Calculated properties

With MACE-MPA-0 (machine-learned potential), we obtain for B2 CoAl (space group #221) (remark: doubtful: the cell and its end members may not have kept one structure) a mixing energy relative to Al and Co in the Fm-3m structure of -613.2 meV per atom.

Calculations on L12 Co3Al with GGA-PBE (remark: doubtful: it includes the strain energy of another functional's geometry) yield a mixing energy relative to Al and Co in the Fm-3m structure of -156.9 meV per atom.